Compound  Symmetry  System  Theory  Remark  Surface energy [J/m²]
BaSrCu₄O₄  No. 119  (103) surface  r2SCAN  -  0.82
Th₃Au₄Sn₄  No. 121  (112) surface  r2SCAN  may be polar  1.14